Simulation summary

compound	space group	system	method	remark	²⁹Si a$_{iso}$ [MHz]	silicon-29 dipolar hyperfine coupling constant (A∥ − A$_{iso}$)/2 [MHz]
alpha-quartz silica	P3$_2$21	Zr substitutional on Si next to the O vacancy, charge -1, spin 1/2, about C1 symmetry, nucleus: Si with 3 O at 1.68 Å, 2.66 Å from the atom with the most spin	DD-PBE0 on HSE06 geometries	the isotropic part lacks core polarization	85.7	-5.84
zinc-blende SiGe	F-43m	B on Ge's site next to a vacancy of Si, an ordered alloy, charge -1, spin 1, about C3v symmetry, nucleus: Si with 4 Ge at 2.40 to 2.42 Å, 2.42 Å from the atom with the most spin, mean of 3 alike	r2SCAN on HSE06 geometries	the ground state is unsure; the isotropic part lacks core polarization	-4.23	-1.01
diamond cubic Si	Fd-3m	Au on Si's site next to C on Si's site, charge 0, spin 1/2, about Cs symmetry, nucleus: Si with 3 Si at 2.34 to 2.40 Å and 1 Au at 2.47 Å, 3.75 Å from the atom with the most spin, mean of 2 alike	r2SCAN on HSE06 geometries	the isotropic part lacks core polarization	-35.3	-6.96
3C-silicon carbide	F-43m	Si vacancy next to a H interstitial defect, 3C polytype, charge 0, spin 3/2, about C3v symmetry, nucleus: Si with 4 C at 1.85 to 1.89 Å, 1.85 Å from the atom with the most spin, mean of 6 alike	DD-PBE0 on HSE06 geometries	a state with opposed spins is lower; not HSE06's ground state; the isotropic part lacks core polarization	9.97	0.16
beta-silicon nitride	-	C interstitial defect, charge 0, spin 1, about Cs symmetry, nucleus: Si with 4 N at 1.72 to 1.74 Å, 3.3 Å from the atom with the most spin, mean of 2 alike	PBEsol on HSE06 geometries	the isotropic part lacks core polarization	-3.81	-0.48
Si2N2O	Cmc21	Ge on Si's site, charge -1, spin 1/2, about C1 symmetry, nucleus: Si with 1 O at 1.61 Å and 3 N at 1.73 to 1.75 Å, 2.99 Å from the atom with the most spin	r2SCAN on HSE06 geometries	this charge is never the stable one; the isotropic part lacks core polarization	10.5	-0.98